We ran r2SCAN on the (011) surface of LaCrO4 in P21/c and found that its specific surface energy is 0.51 J m-2. We ran r2SCAN on SrAlIO₆ in P312 and found that its average volume per atom is 13.2 Å³/atom. When Sr₄Bi₃ in I-43d is calculated with r2SCAN, the formation enthalpy is -1.09 eV atom⁻¹. We ran r2SCAN on LiPr₄Sn₈ in Pmm2 and found that its incompressibility is 57 GPa. When V-phase Ti₄Ni₄Si₇ is calculated with r2SCAN, the shear modulus μ is 112 GPa and the Young's modulus is 279 GPa. When LiNbO3-type zinc metastannate(11-20) surface is calculated with r2SCAN, the specific surface energy is 1.57 J m-2. We ran HSE06 on CoC₂PO₄NH₆ in P-1 and found that its calculated smallest valence-to-conduction band separation at the same k-point is 5.21 eV. When RbCu₂S₃(001) surface in C2/m is calculated with r2SCAN, the specific surface energy is 0.11 J m-2.